{"formula": "crystalline Al₃Ag electrode on ZrO₂", "xc": "r2SCAN", "remark": "a learned potential made the glass; this method failed its lab check", "effective work function [eV]": 3.555}